Calculated properties

We ran DD-PBE0 on HSE06 geometries on In on Ga's site next to Mn on Ga's site in wurtzite GaN [P63mc] (charge +2, spin 1, about C1 symmetry, nucleus: Ga with 4 N at 1.92 to 2.05 Å, 3.19 Å from the atom with the most spin) (remark: the isotropic part lacks core polarization) and found that its ⁶⁹Ga isotropic hyperfine coupling is 24.4 MHz and its axial hyperfine coupling constant b of ⁶⁹Ga (with A∥ = a + 2b) is 2.08 MHz.

When Br_O in β-gallium oxide (charge +2, spin 1/2, on the O site with 3 Ga at a mean 1.91 Å, about C1 symmetry, nucleus: Ga with 5 O at 1.90 to 2.05 Å and 1 Br at 2.64 Å, 4.91 Å from the atom with the most spin) is calculated with PBEsol on HSE06 geometries (remark: this charge is never the stable one; the isotropic part lacks core polarization), the ⁶⁹Ga isotropic hyperfine coupling is -11.8 MHz and the axial hyperfine coupling constant b of ⁶⁹Ga (with A∥ = a + 2b) is 2.99 MHz.